Computed values

| crystal | symmetry | theory | formation energy from the elements [eV atom⁻¹] |
|---|---|---|---|
| Y2MgCo2 | Cmmm | r2SCAN meta-GGA | -0.1 |